Calculated properties

initially bare m-HfO2(-111) after adsorption of 1.5 HBr/nm² (1.31 nm² cell) was studied in r2SCAN+rVV10, where its no. of broken back bonds (whole cell) equals 0.0.